Q: What does r2SCAN+rVV10 give for Fd3̄m ZnAl₂S₄(111) on a P6₃/mmc SrIn₂P₂(0001) substrate?
A: The work of separation is 1.31 J/m², the shortest distance across is 2.46 Å and the interface dipole is -0.11 eV.

Task: estimate the r2SCAN+rVV10 result for Fm3̄m Rh(100) on a P3̄m1 HfSe₂(0001) substrate (remark: this method failed a lab check: work of separation).
Answer: work of separation 1.45 J/m²

Q: What does r2SCAN+rVV10 give for P4/mmm FePd(101) on P63mc BeO(0001)A (remark: this method failed a lab check: work of separation)?
A: The work of separation is 1.85 J/m².

Q: What does r2SCAN+rVV10 give for F4̄3m GaN(110) on a P4̄m2 AlInP₂(112) [zincblende (110)] substrate?
A: The work of separation is 1.69 J/m², the shortest distance across is 1.80 Å and the interface dipole is -0.40 eV.